Calculations on tetragonal ordered Ta0.625Nb0.375(110) surface in P4/mmm, tetragonal (film 11.6 angstroms in thickness) with BEEF-vdW yield a density of states within about 0.2 eV of the Fermi energy of 1.365 states/eV per atom.
Calculations on a nanosheet of rhombohedral Ag2TcI6 in R-3, rhombohedral (1L nanosheet) with r²SCAN+rVV10 yield a density of states within about 0.2 eV of the Fermi energy of 1.324 states/eV per atom.
With DFT-LDA, we obtain for cubic CuGaGe(110) surface in F-43m, cubic (film 6.1 angstroms in thickness) a density of states within about 0.2 eV of the Fermi energy of 0.505 states/eV per atom.
With HISS, we obtain for the (101) surface of CaCoSb2 in P4/nmm (7.8 Å film) a density of states within about 0.2 eV of the Fermi energy of 0.247 states/eV per atom, a near-EF spin polarization of 43.23 % and a largest on-site spin moment of 2.239 Bohr magnetons.
With HISS, we obtain for tetragonal AgCu(101) surface in P4/nmm, tetragonal (film 8.3 angstroms in thickness) a density of states within about 0.2 eV of the Fermi energy of 0.229 states/eV per atom.
With SCAN+rVV10, we obtain for tetragonal Sc4TiAs5(100) surface in I4/m, tetragonal (film 8.4 angstroms in thickness) a density of states within about 0.2 eV of the Fermi energy of 0.426 states/eV per atom.
With r2SCAN meta-GGA, we obtain for alpha-molybdenum diboride(11-20) surface (film 6.0 angstroms in thickness) a density of states within about 0.2 eV of the Fermi energy of 0.514 states/eV per atom.
Calculations on a thin film exposing the (110) face of WIr2Al (~10 Å thick) with DFT (PBEsol) yield a density of states within about 0.2 eV of the Fermi energy of 0.660 states/eV per atom.
Calculations on a thin film exposing the (100) face of MgScZr (approx. thickness 8 Å, Al instead of the outermost Mg) with DFT-LDA yield a density of states within about 0.2 eV of the Fermi energy of 1.212 states/eV per atom.
With DFT-LDA, we obtain for the (0001) surface of Pd3AuSb8 in R-3 (7.5 Å film) a density of states within about 0.2 eV of the Fermi energy of 0.621 states/eV per atom.
With DFT (PBEsol), we obtain for orthorhombic Zr5CN4(010) surface in Immm, orthorhombic (film 6.9 angstroms in thickness) (remark: doubtful) a density of states within about 0.2 eV of the Fermi energy of 0.254 states/eV per atom.
With DFT (PBEsol), we obtain for tetragonal AgCu2(110) surface in I4/mmm, tetragonal (film 3.8 angstroms in thickness) a density of states within about 0.2 eV of the Fermi energy of 0.335 states/eV per atom.
With rVV10, we obtain for a sheet of HfTaS2Se2 in Cm (1 layer) a density of states within about 0.2 eV of the Fermi energy of 0.427 states/eV per atom.
With MS-PBEl, we obtain for the (10-10) surface of PdZn5 in P-62m (16.3 Å film) a density of states within about 0.2 eV of the Fermi energy of 0.202 states/eV per atom.
With r2SCAN meta-GGA, we obtain for trigonal La3BiSe2(10-10) surface in P-3m1, trigonal (film 15.2 angstroms in thickness) a density of states within about 0.2 eV of the Fermi energy of 0.548 states/eV per atom.
With optB88-vdW, we obtain for tetragonal Hf5TaFe4(110) surface in P4/mmm, tetragonal (film 8.8 angstroms in thickness) a density of states within about 0.2 eV of the Fermi energy of 0.974 states/eV per atom.